Within r2SCAN on HSE06 geometries, the magnesium-vacancy pair (Mg_B–Vac_N) in c-BN (charge -1, spin 1/2, about Cs symmetry, nucleus: B with 4 N at 1.54 to 1.57 Å, 2.45 Å from the atom with the most spin, mean of 2 alike) is found to have a CQ(¹¹B) of -0.21 MHz and a Voronoi spin population of the atom of 0.020 electrons.